Relaxed structures from a DFT study of the reaction C(CH3)3* → H* + CH2C(CH3)2(g) (β-hydride elimination; the group's β H atom goes to the In atom that bore the alkyl) at two bonded surface atoms (In-C(CH3)3 and bare P) on otherwise clean InP(111)A-2×2

They can include metastable forms and reference structures, such as a clean host or a free molecule. Learned potentials proposed many of the starting structures, and made any amorphous part.

A slab (C4H18In45P48, net moment 1 μB), relaxed in r2SCAN+rVV10 with the first 33 atoms held:
115
Lattice="14.4172 0 0 7.2086 12.4857 0 0 0 30" pbc="T T F"
H 7.209 0 6
H 3.604 2.081 6
H 10.813 2.081 6
H 14.417 4.162 6
H 3.604 6.243 6
H 10.813 6.243 6
H 7.209 8.324 6
H 10.813 10.405 6
H 18.022 10.405 6
P 0 0 7.43
P 7.209 0 7.43
P 3.604 2.081 7.43
P 10.813 2.081 7.43
P 7.209 4.162 7.43
P 14.417 4.162 7.43
P 3.604 6.243 7.43
P 10.813 6.243 7.43
P 7.209 8.324 7.43
P 14.417 8.324 7.43
P 10.813 10.405 7.43
P 18.022 10.405 7.43
In 2.403 0 8.28
In 9.611 0 8.28
In 6.007 2.081 8.28
In 13.216 2.081 8.28
In 2.403 4.162 8.28
In 9.611 4.162 8.28
In 6.007 6.243 8.28
In 13.216 6.243 8.28
In 9.611 8.324 8.28
In 16.82 8.324 8.28
In 6.007 10.405 8.28
In 13.216 10.405 8.28
P 9.611 0.002 10.797
P 5.978 2.035 10.833
P 13.191 2.127 10.827
P 2.404 4.162 10.797
P 9.668 4.163 10.832
P 13.192 6.197 10.827
P 5.977 6.289 10.833
P 9.61 8.323 10.797
P 16.876 8.326 10.833
P 20.396 10.358 10.832
P 13.189 10.452 10.831
P 9.667 12.484 10.833
In 12.035 0.001 11.635
In 1.192 2.063 11.632
In 8.398 2.101 11.635
In 4.825 4.162 11.645
In 8.398 6.224 11.635
In 15.61 6.262 11.632
In 12.035 8.323 11.632
In 8.398 10.422 11.635
In 15.608 10.389 11.636
In 4.808 0 11.809
In 12.019 4.162 11.8
In 4.808 8.324 11.81
P 11.992 0.028 14.183
P 1.208 2.088 14.184
P 8.415 2.076 14.185
P 4.801 4.162 14.196
P 15.627 6.237 14.185
P 8.416 6.251 14.185
P 11.995 8.299 14.179
P 8.412 10.392 14.19
P 15.622 10.42 14.19
P 12.033 4.163 14.318
P 19.223 8.33 14.335
P 12.015 12.481 14.334
In 14.407 0 14.998
In 7.225 4.163 15.032
In 14.409 8.326 14.997
In 7.252 0.011 15.139
In 3.583 2.116 15.132
In 14.469 4.162 15.134
In 3.584 6.208 15.135
In 10.783 6.243 15.149
In 7.252 8.315 15.139
In 10.798 10.35 15.115
In 18.007 10.459 15.119
In 10.779 2.085 15.153
P 7.183 4.163 17.596
P 14.424 8.337 17.601
P 7.21 12.473 17.603
P 7.494 0.024 17.722
P 10.69 1.933 17.684
P 3.426 2.302 17.717
P 14.746 4.164 17.712
P 17.845 6.015 17.719
P 10.693 6.409 17.677
P 7.495 8.302 17.724
P 10.676 10.103 17.699
P 17.884 10.701 17.704
In 5.9 1.959 17.807
In 13.146 2.237 17.809
In 13.145 6.092 17.803
In 5.899 6.371 17.811
In 16.997 8.361 17.783
In 5.921 10.241 17.79
In 13.131 10.567 17.788
In 9.783 12.444 17.783
In 9.656 4.167 18.467
C 9.523 4.25 20.678
H 7.766 5.535 20.686
H 9.295 6.421 20.7
H 7.741 3.007 20.809
H 9.252 2.091 20.878
H 11.515 5.12 20.854
H 11.49 3.35 20.964
C 8.791 5.524 21.072
C 8.771 3.025 21.18
C 10.943 4.262 21.225
H 8.725 5.609 22.168
H 8.717 3.032 22.28
H 10.936 4.332 22.324

A slab (H10In45P48, net moment 1 μB), relaxed in r2SCAN+rVV10 with the first 33 atoms held:
103
Lattice="14.4172 0 0 7.2086 12.4857 0 0 0 30" pbc="T T F"
H 7.209 0 6
H 3.604 2.081 6
H 10.813 2.081 6
H 14.417 4.162 6
H 3.604 6.243 6
H 10.813 6.243 6
H 7.209 8.324 6
H 10.813 10.405 6
H 18.022 10.405 6
P 0 0 7.43
P 7.209 0 7.43
P 3.604 2.081 7.43
P 10.813 2.081 7.43
P 7.209 4.162 7.43
P 14.417 4.162 7.43
P 3.604 6.243 7.43
P 10.813 6.243 7.43
P 7.209 8.324 7.43
P 14.417 8.324 7.43
P 10.813 10.405 7.43
P 18.022 10.405 7.43
In 2.403 0 8.28
In 9.611 0 8.28
In 6.007 2.081 8.28
In 13.216 2.081 8.28
In 2.403 4.162 8.28
In 9.611 4.162 8.28
In 6.007 6.243 8.28
In 13.216 6.243 8.28
In 9.611 8.324 8.28
In 16.82 8.324 8.28
In 6.007 10.405 8.28
In 13.216 10.405 8.28
P 9.61 0.002 10.798
P 5.976 2.034 10.835
P 13.192 2.126 10.828
P 2.406 4.162 10.799
P 9.671 4.162 10.833
P 13.191 6.197 10.829
P 5.976 6.29 10.834
P 9.61 8.323 10.798
P 16.878 8.326 10.834
P 20.394 10.36 10.834
P 13.187 10.452 10.833
P 9.668 12.483 10.834
In 12.033 0.003 11.636
In 1.194 2.062 11.63
In 8.397 2.102 11.632
In 4.828 4.162 11.648
In 8.397 6.222 11.632
In 15.61 6.262 11.629
In 12.035 8.322 11.634
In 8.397 10.422 11.633
In 15.606 10.387 11.634
In 12.022 4.161 11.801
In 4.808 8.325 11.811
In 12.016 12.484 11.811
P 11.99 0.028 14.187
P 1.209 2.087 14.183
P 8.414 2.074 14.185
P 4.807 4.161 14.203
P 15.629 6.236 14.184
P 8.413 6.25 14.184
P 11.993 8.298 14.185
P 8.411 10.392 14.189
P 15.62 10.418 14.189
P 12.035 4.16 14.319
P 19.223 8.329 14.336
P 12.014 12.479 14.336
In 14.407 0 14.997
In 7.232 4.162 15.042
In 14.409 8.323 14.996
In 7.251 0.009 15.137
In 3.584 2.115 15.133
In 14.473 4.162 15.133
In 3.586 6.208 15.135
In 10.779 6.238 15.138
In 7.251 8.316 15.139
In 10.795 10.352 15.118
In 18.005 10.456 15.118
In 10.776 2.086 15.151
P 7.19 4.163 17.61
P 14.423 8.341 17.602
P 7.209 12.472 17.602
P 7.496 0.021 17.721
P 10.691 1.957 17.687
P 3.429 2.303 17.717
P 14.756 4.16 17.711
P 17.846 6.013 17.719
P 10.702 6.345 17.677
P 7.496 8.302 17.723
P 10.673 10.104 17.703
P 17.883 10.701 17.704
In 5.901 1.954 17.812
In 13.153 2.237 17.81
In 13.168 6.095 17.807
In 5.899 6.373 17.813
In 17.002 8.36 17.785
In 5.921 10.24 17.789
In 13.125 10.572 17.789
In 9.784 12.445 17.783
In 9.638 4.154 18.536
H 9.539 4.167 20.271
